Calculated properties

Q: What does HISS give for MnNi7 in P-6m2?
A: The density of electronic states g(E) within roughly 0.2 eV on either side of the Fermi level is 0.205 states/eV per atom, the spin polarization near the Fermi level is -17.76 % and the maximum spin magnetic moment on a single atom is 4.105 μB.

Q: What does AM05 give for trigonal TiV₃In₂C₂ in P3m1?
A: The density of electronic states g(E) within roughly 0.2 eV on either side of the Fermi level is 0.626 states/eV per atom.